At the HSE level, cubic Ti4PdPt3Ge4 (space group No. 215) shows a TiPtGe–TiPdGe mixing energy (F-43m endmembers as reference) of 1.163 meV per atom.